β-silicon nitride (P6₃/m), titanium interstitial (Tiᵢ), charge +2, spin 1, about S6 symmetry, nucleus: Si with 4 N at 1.70 to 1.77 Å, 2.84 Å from the atom with the most spin, mean of 6 alike | DD-PBE0 on HSE06 geometries (remark: the isotropic part lacks core polarization) | isotropic ²⁹Si hyperfine coupling a: -1.00 MHz | axial ²⁹Si hyperfine coupling b (A∥ = a + 2b): -0.61 MHz
organosilicate glass (SiCOH) with two methyl groups to three Si (modelled as Si27C18O45H54), reaction Si-O + NH3 → Si-NH2 + H-O of one molecule with one Si-O bond, at one 1.63 Å bond picked for a low product, with the attacked Si bonded to 3 O and 1 C, and the leaving O to 2 Si at an angle of 138° to the bond | r2SCAN on r2SCAN+rVV10 geometries (remark: not checked against measurements; the glass is a bond-switching model) | energy of the molecule beside the bond before it reacts (relative to the free gas and the empty glass): 0.54 eV
GaN (gallium nitride) (P6₃mc), wurtzite-type, stretched along [101̄1] with transverse and shear stresses relaxed to zero | DFT (r2SCAN) | Young's modulus (at small strain): 259 GPa
Zn(C₂H₅)₂Cl adsorbed on the Ru (0001) facet | optB88-vdW//rev-vdW-DF2 (remark: the same calculation in rev-vdW-DF2 missed its lab check) | formation energy (against Zn(s), CH4(g), HCl(g) and H2(g)): 0.78 eV